DFT results

## MgV₂O₂F₆ in C2, #5, neutral interstitial fluorine (Fᵢ), periodic cell with 33 atoms
r2SCAN+rVV10 results
total spin magnetic moment of the cell: 5 μ_B
largest on-site spin moment: 0.799 μ_B

## Cs₂GeAs₂ in Ibam, #72, substitutional tellurium impurity at the arsenic site (TeAs), 1 in every 12 substituted
PBEsol results
total spin magnetic moment of the cell: 1 μ_B
largest on-site spin moment: 0.086 μ_B

## wurtzite CdS in P63mc, Ti substituting for Cd, 25% Ti
CAM-B3LYP results
total spin magnetic moment of the cell: 2 μ_B
largest on-site spin moment: 1.648 μ_B

## Na₂Mn₃Cl₈ in R3̄m, #166, substitutional oxygen impurity at the chlorine site (OCl) (3-fold site), 1 in every 16 substituted
PBEsol results
total spin magnetic moment of the cell: 29 μ_B

## W₂Mo₂S₇Te in Pm, #6, substitutional iron impurity at the molybdenum site (FeMo) (next to 5 S and 1 Te), 1 in every 4 substituted
PBEsol results
total spin magnetic moment of the cell: 2 μ_B
largest on-site spin moment: 1.995 μ_B

## Mg₈O₂AsS₅ in Cm, #8, well-separated dopants
PBEsol+D3 results
total spin magnetic moment of the cell: 2 μ_B
largest on-site spin moment: 0.595 μ_B

## Ta₂O₅ in Pmmn, #59, substitutional chromium impurity at the tantalum site (CrTa), x_Cr = 12.5%
mTASK results
total spin magnetic moment of the cell: 1.011 μ_B
largest on-site spin moment: 1.531 μ_B

## ilmenite-type CuVO3 in R-3, Sr substituting for V, 1 in 8
rMS-RPBEl results
total spin magnetic moment of the cell: 3 μ_B
largest on-site spin moment: 0.431 μ_B

## Cd3PCl3 in Pm, Li substituting for Cd (site 2 of 3), 1 in 12
PBEsol results
remark: doubtful
total spin magnetic moment of the cell: 0.333 μ_B
largest on-site spin moment: 0.069 μ_B

## coesite (SiO2) in C2/c, Zn substituting for Si (site 1 of 2), 1 in 8
r2SCAN results
total spin magnetic moment of the cell: 2 μ_B
largest on-site spin moment: 0.481 μ_B

## InGa₃Al₂N₆ in P31m, #157, substitutional carbon impurity at the nitrogen site (CN) (next to 1 Al and 3 Ga), 1 in every 18 substituted
PBEsol+SOC results
remark: doubtful: the moment doesn't fit the electron count, so bands are partly filled on this k-mesh
total spin magnetic moment of the cell: 0.852 μ_B
largest on-site spin moment: 0.179 μ_B
maximum magnitude of the site-projected orbital moment: 0.002 μ_B

## Bi₂OS₂ in Cmme, #67, substitutional silicon impurity at the sulfur site (SiS) (4-fold site), 1 in every 12 substituted
r2SCAN+D4 results
remark: doubtful: the moment doesn't fit the electron count, so bands are partly filled on this k-mesh
total spin magnetic moment of the cell: 1.375 μ_B
largest on-site spin moment: 0.514 μ_B

## ScAgP₂O₇ in C2, #5, neutral copper interstitial defect (Cuᵢ), periodic cell with 33 atoms
PBEsol+U results
remark: doubtful
total spin magnetic moment of the cell: 0.002 μ_B
largest on-site spin moment: 0.000 μ_B

## MgCN₂ in R3̄m, #166, substitutional tantalum impurity at the magnesium site (TaMg), 1 in every 16 substituted
SCAN results
total spin magnetic moment of the cell: 3.002 μ_B
largest on-site spin moment: 1.791 μ_B

## LiFeCl₄ in I4̄, #82, substitutional zinc impurity at the lithium site (ZnLi), 1 in every 5 substituted
PBEsol results
total spin magnetic moment of the cell: 24 μ_B
largest on-site spin moment: 3.659 μ_B

## CdCo₂F₆ in P3̄1m, #162, substitutional aluminum impurity at the cobalt site (AlCo), 1 in every 6 substituted
r2SCAN results
total spin magnetic moment of the cell: 14.07 μ_B
largest on-site spin moment: 2.604 μ_B

## BaBr2F8 in I-4, neutral F vacancy (site 1 of 4), 44-atom cell
PBEsol results
total spin magnetic moment of the cell: 1 μ_B
largest on-site spin moment: 0.301 μ_B

## high-pressure δ-V₂O₅, substitutional chlorine impurity at the oxygen site (Cl_O) (site 1 of 3), x_Cl = 3.33%
r2SCAN results
remark: doubtful: the cell isn't fully relaxed
total spin magnetic moment of the cell: 1 μ_B
largest on-site spin moment: 0.566 μ_B

## In₅AlP₂As₄ in P3m1, #156, neutral phosphorus vacancy (VP) (next to 4 In), periodic cell with 48 atoms
PBEsol results
remark: doubtful: the moment doesn't fit the electron count, so bands are partly filled on this k-mesh
total spin magnetic moment of the cell: 0.691 μ_B
largest on-site spin moment: 0.042 μ_B

## Rb₂ZnGe in Cmcm, #63, neutral interstitial rubidium (Rbᵢ), periodic cell with 32 atoms
HSE06 results
remark: doubtful
total spin magnetic moment of the cell: 1 μ_B

## WMoSe₃Te in P3̄m1, #164, substitutional antimony impurity at the tellurium site (SbTe), 1 in every 8 substituted
r2SCAN+D3(BJ) results
remark: doubtful: the moment doesn't fit the electron count, so bands are partly filled on this k-mesh
total spin magnetic moment of the cell: 0.806 μ_B
largest on-site spin moment: 0.091 μ_B

## In₃GaP₄ in Pmm2, #25, neutral gallium vacancy (VGa), periodic cell with 32 atoms
PBEsol results
remark: doubtful: the moment doesn't fit the electron count, so bands are partly filled on this k-mesh
total spin magnetic moment of the cell: 0.831 μ_B
largest on-site spin moment: 0.075 μ_B

## RbNaS in P4/nmm, #129, substitutional platinum impurity at the sodium site (PtNa), 1 in every 8 substituted
WC results
total spin magnetic moment of the cell: 1 μ_B
largest on-site spin moment: 0.459 μ_B

## In₂S₃, substitutional arsenic impurity at the sulfur site (AsS) (site 3 of 3) in a sheet, 1 in every 12 substituted
vdW-DF2 results
total spin magnetic moment of the cell: 1 μ_B
largest on-site spin moment: 0.361 μ_B

## MgGa₄O₇ in C2/c, #15, substitutional sodium impurity at the magnesium site (NaMg), 1 in every 4 substituted
r2SCAN+D3(BJ)-ATM results
total spin magnetic moment of the cell: 1 μ_B
largest on-site spin moment: 0.266 μ_B

## Mg₂Al₃GaO₈ in Cm, #8, neutral aluminum vacancy (VAl) (4-fold site), periodic cell with 56 atoms
r2SCAN+rVV10 results
total spin magnetic moment of the cell: 3 μ_B
largest on-site spin moment: 0.644 μ_B

## Ag₃PS₄ in Pmn2₁, #31, substitutional chromium impurity at the phosphorus site (CrP), 1 in every 4 substituted
r2SCAN results
total spin magnetic moment of the cell: 1 μ_B
largest on-site spin moment: 1.387 μ_B

## KIBr2 in R-3m, neutral Br vacancy, 28-atom cell
r2SCAN+D3(BJ) results
total spin magnetic moment of the cell: 1 μ_B
largest on-site spin moment: 0.467 μ_B

## Al₄PAs₃ in Pm, #6, neutral aluminum vacancy (VAl) (site 3 of 4), periodic cell with 32 atoms
MS-PBEl results
total spin magnetic moment of the cell: 3 μ_B
largest on-site spin moment: 0.279 μ_B

## In₃Ga₂P₄As in I4̄m2, #119, substitutional silicon impurity at the arsenic site (SiAs), 1 in every 5 substituted
LDA results
remark: doubtful
total spin magnetic moment of the cell: 0.052 μ_B
largest on-site spin moment: 0.004 μ_B

## Mg2GeO4 in Fd-3m, Au substituting for Ge, 1 in 8
PBEsol results
total spin magnetic moment of the cell: 3 μ_B
largest on-site spin moment: 0.937 μ_B

## SiN₂ in Pa3̄, #205, substitutional cobalt impurity at the silicon site (CoSi), 1 in every 16 substituted
PBEsol results
total spin magnetic moment of the cell: 1 μ_B
largest on-site spin moment: 0.640 μ_B